DFT results

In-Ga-O in the amorphous phase (In:Ga at. ratio 1:2), Ga atom (neighbours O at 1.87, 1.90, 1.93, 1.98 and 2.02 Å; nearest metal Ga at 2.86 Å; 4.14 Å from the defect) at an O vacancy (charge +1; the missing O was bonded to 2 Ga; nearest metals Ga at 1.7 Å, Ga at 1.9 Å, Ga at 2.6 Å, In at 3.3 Å and In at 3.6 Å) | LAK on r²SCAN geometries (remark: a learned potential made the glass; this form is never the stable one in HSE06) | s-projected atomic spin population (PAW sphere): 0.002 electrons | n$_p$↑ − n$_p$↓ within the atomic PAW sphere: 0.003 electrons | d-orbital spin population in the atom's PAW sphere: 0.002 electrons
In-Zn-O in the amorphous phase (In:Zn at. ratio 1:1), H atom (neighbours Zn at 1.72 Å (which has 4 O), Zn at 1.87 Å (4 O); nearest O at 2.23 and 2.31 Å) with the most spin in its sphere at interstitial H (charge 0; as H on metal; nearest metals Zn at 1.7 Å, Zn at 1.9 Å, Zn at 2.5 Å, Zn at 3.1 Å and Zn at 3.1 Å) | LAK on r²SCAN geometries (remark: a learned potential made the glass; the structure isn't a minimum in HSE06; this form is never the stable one in HSE06) | s-projected atomic spin population (PAW sphere): 0.206 electrons
amorphous Ga-Zn oxide (Ga:Zn = 1:5), Zn atom (neighbours O at 1.88, 1.96, 2.09 and 2.15 Å; nearest metal Zn at 2.66 Å; 4.24 Å from the defect) at interstitial H (charge 0; as H on metal; nearest metals Zn at 1.7 Å, Zn at 1.8 Å, Zn at 2.4 Å, Zn at 2.7 Å and Zn at 3.4 Å) | HSE06 on r²SCAN geometries (remark: a learned potential made the glass; the structure isn't a minimum in HSE06; this form is never the stable one in HSE06) | s-projected atomic spin population (PAW sphere): -0.001 electrons | n$_p$↑ − n$_p$↓ within the atomic PAW sphere: 0.003 electrons | d-orbital spin population in the atom's PAW sphere: 0.005 electrons
In-Zn-O in the amorphous phase (In:Zn at. ratio 2:1), O atom (neighbours Zn at 1.95 Å (which has 4 O), In at 2.10 Å (6 O), In at 2.14 Å (6 O); H at 2.27 Å; 2.27 Å from the defect) at interstitial H (charge 0; as H on metal; nearest metals Zn at 1.8 Å, Zn at 1.9 Å, Zn at 2.4 Å, In at 2.6 Å and In at 2.9 Å) | LAK on r²SCAN geometries (remark: a learned potential made the glass; the structure isn't a minimum in HSE06; this form is never the stable one in HSE06) | s-projected atomic spin population (PAW sphere): 0.006 electrons | n$_p$↑ − n$_p$↓ within the atomic PAW sphere: 0.168 electrons
low-density amorphous structure of InGaZnO$_4$ at 4.75 grams per cubic centimetre, O atom (neighbours Ga at 1.88 Å (which has 4 O), In at 2.07 Å (5 O), Ga at 2.14 Å (5 O), In at 2.42 Å (4 O); 3.25 Å from the defect) at an O vacancy (charge +1; the missing O was bonded to 1 In, 1 Ga and 1 Zn; nearest metals Zn at 1.9 Å, In at 2.1 Å, Ga at 2.1 Å, Ga at 3.1 Å and Zn at 3.7 Å) | HSE06 on r²SCAN geometries (remark: a learned potential made the glass; this form is never the stable one in HSE06) | s-projected atomic spin population (PAW sphere): 0.005 electrons | n$_p$↑ − n$_p$↓ within the atomic PAW sphere: 0.037 electrons
amorphous In-Ga-Zn oxide (In:Ga:Zn = 2:1:1), In atom (neighbours O at 2.12, 2.16, 2.20, 2.22, 2.23 and 2.30 Å; nearest metal Zn at 2.89 Å; 4.72 Å from the defect) at an O vacancy (charge +1; the missing O was bonded to 1 In, 2 Ga and 1 Zn; nearest metals Ga at 1.8 Å, Ga at 1.9 Å, In at 2.2 Å, Zn at 2.2 Å and In at 3.7 Å) | HSE06 on r²SCAN geometries (remark: a learned potential made the glass; this form is never the stable one in HSE06) | s-projected atomic spin population (PAW sphere): 0.003 electrons | n$_p$↑ − n$_p$↓ within the atomic PAW sphere: 0.002 electrons | d-orbital spin population in the atom's PAW sphere: 0.001 electrons
In-Ga-Zn oxide (amorphous, 1:1:2 metal atomic ratio), In atom (neighbours O at 2.08, 2.12, 2.12 and 2.18 Å; nearest metal Zn at 2.81 Å; 1.96 Å from the defect) with the most spin in its sphere at an O vacancy (charge +1; the missing O was bonded to 3 In and 1 Zn; nearest metals In at 2.0 Å, Zn at 2.0 Å, In at 2.4 Å, In at 2.8 Å and Zn at 3.7 Å) | r2SCAN meta-GGA (remark: a learned potential made the glass; this form is never the stable one in HSE06) | s-projected atomic spin population (PAW sphere): 0.074 electrons | n$_p$↑ − n$_p$↓ within the atomic PAW sphere: 0.052 electrons | d-orbital spin population in the atom's PAW sphere: 0.009 electrons
amorphous Ga-Zn oxide (Ga:Zn = 1:1), Zn atom (neighbours O at 1.94, 2.00, 2.02 and 2.03 Å; nearest metal Zn at 2.78 Å; 4.99 Å from the defect) at an O vacancy holding one H (charge 0; as H on metal; the missing O was bonded to 1 Ga and 3 Zn; nearest metals Ga at 1.9 Å, Zn at 2.4 Å, Zn at 2.6 Å, Ga at 2.8 Å and Zn at 2.9 Å) | HSE06 on r²SCAN geometries (remark: a learned potential made the glass; this form is never the stable one in HSE06) | s-projected atomic spin population (PAW sphere): -0.001 electrons | n$_p$↑ − n$_p$↓ within the atomic PAW sphere: 0.004 electrons | d-orbital spin population in the atom's PAW sphere: 0.008 electrons
In-Ga-Zn oxide (amorphous, 4:1:1 metal atomic ratio), H atom (neighbours Zn at 1.67 Å (which has 3 O), In at 2.14 Å (5 O); nearest O at 2.39 and 2.71 Å) at an O vacancy holding one H (charge 0; as H on metal; the missing O was bonded to 3 In and 1 Zn; nearest metals In at 1.9 Å, Ga at 1.9 Å, In at 2.5 Å, In at 3.0 Å and Zn at 3.0 Å) | LAK on r²SCAN geometries (remark: a learned potential made the glass; the structure isn't a minimum in HSE06; it may ionize in a larger cell; this form is never the stable one in HSE06) | s-projected atomic spin population (PAW sphere): 0.023 electrons
In-Ga-O in the amorphous phase (In:Ga at. ratio 3:1), O atom (neighbours Ga at 2.06 Å (which has 4 O), In at 2.09 Å (4 O), In at 2.20 Å (6 O), In at 2.63 Å (6 O); 2.82 Å from the defect) at an O vacancy (charge +1; the missing O was bonded to 3 In and 1 Ga; nearest metals Ga at 1.7 Å, In at 1.9 Å, In at 2.4 Å, In at 3.2 Å and Ga at 3.4 Å) | r2SCAN meta-GGA (remark: a learned potential made the glass; it may ionize in a larger cell; this form is never the stable one in HSE06) | s-projected atomic spin population (PAW sphere): 0.014 electrons | n$_p$↑ − n$_p$↓ within the atomic PAW sphere: 0.064 electrons
In-Zn-O in the amorphous phase (In:Zn at. ratio 1:3), In atom (neighbours O at 2.14, 2.17, 2.17, 2.21 and 2.26 Å; nearest metal Zn at 3.14 Å; 2.0 Å from the defect) with the most spin in its sphere at an O vacancy (charge +1; the missing O was bonded to 2 In and 2 Zn; nearest metals In at 2.0 Å, Zn at 2.4 Å, In at 2.5 Å, Zn at 2.7 Å and Zn at 2.8 Å) | r2SCAN meta-GGA (remark: a learned potential made the glass; it may ionize in a larger cell; this form is never the stable one in HSE06) | s-projected atomic spin population (PAW sphere): 0.064 electrons | n$_p$↑ − n$_p$↓ within the atomic PAW sphere: 0.047 electrons | d-orbital spin population in the atom's PAW sphere: 0.009 electrons
In-Ga-Zn oxide (amorphous, 1:2:1 metal atomic ratio), O atom (neighbours Ga at 1.91 Å (which has 4 O), Ga at 1.94 Å (4 O), In at 2.27 Å (6 O), In at 2.32 Å (5 O); 3.5 Å from the defect) at an O vacancy (charge +1; the missing O was bonded to 1 In, 1 Ga and 1 Zn; nearest metals Ga at 1.9 Å, Zn at 2.0 Å, In at 2.6 Å, In at 3.1 Å and Ga at 3.4 Å) | r2SCAN meta-GGA (remark: a learned potential made the glass; this form is never the stable one in HSE06) | s-projected atomic spin population (PAW sphere): 0.008 electrons | n$_p$↑ − n$_p$↓ within the atomic PAW sphere: 0.050 electrons
In-Zn-O in the amorphous phase (In:Zn at. ratio 1:5), In atom (neighbours O at 2.07, 2.07, 2.09, 2.12 and 2.50 Å; nearest metal Zn at 3.13 Å; 3.57 Å from the defect) at interstitial H (charge 0; as H on metal; nearest metals Zn at 1.7 Å, Zn at 1.7 Å, Zn at 2.6 Å, Zn at 2.8 Å and Zn at 2.9 Å) | LAK on r²SCAN geometries (remark: a learned potential made the glass; this form is never the stable one in HSE06) | s-projected atomic spin population (PAW sphere): -0.001 electrons | n$_p$↑ − n$_p$↓ within the atomic PAW sphere: -0.002 electrons | d-orbital spin population in the atom's PAW sphere: 0.001 electrons
In-Ga-Zn oxide (amorphous, 2:1:3 metal atomic ratio), H atom (neighbours Zn at 1.62 Å (which has 3 O), Zn at 1.71 Å (3 O); nearest O at 2.58 and 2.71 Å) at an O vacancy holding one H (charge 0; as H on metal; the missing O was bonded to 2 In and 2 Zn; nearest metals Zn at 1.9 Å, In at 2.0 Å, Zn at 2.0 Å, In at 2.5 Å and In at 3.5 Å) | LAK on r²SCAN geometries (remark: a learned potential made the glass; it may ionize in a larger cell; this form is never the stable one in HSE06) | s-projected atomic spin population (PAW sphere): 0.018 electrons
In-Ga-Zn oxide (amorphous, 3:1:1 metal atomic ratio), O atom (neighbours In at 2.10 Å (which has 4 O), In at 2.24 Å (6 O), In at 2.42 Å (6 O), In at 2.50 Å (6 O); 3.35 Å from the defect) at an O vacancy (charge +1; the missing O was bonded to 4 In; nearest metals In at 2.1 Å, In at 2.2 Å, In at 2.6 Å, In at 2.6 Å and In at 3.7 Å) | r2SCAN meta-GGA (remark: a learned potential made the glass; it may ionize in a larger cell; this form is never the stable one in HSE06) | s-projected atomic spin population (PAW sphere): 0.004 electrons | n$_p$↑ − n$_p$↓ within the atomic PAW sphere: 0.049 electrons
In-Ga-O in the amorphous phase (In:Ga at. ratio 1:5), O atom (neighbours In at 2.06 Å (which has 6 O), In at 2.08 Å (5 O), In at 2.09 Å (5 O); 2.51 Å from the defect) at interstitial H (charge 0; as H on metal; nearest metals Ga at 2.2 Å, Ga at 2.9 Å, In at 3.1 Å, Ga at 3.3 Å and Ga at 3.3 Å) | LAK on r²SCAN geometries (remark: a learned potential made the glass; the structure isn't a minimum in HSE06; this form is never the stable one in HSE06) | s-projected atomic spin population (PAW sphere): 0.003 electrons | n$_p$↑ − n$_p$↓ within the atomic PAW sphere: 0.030 electrons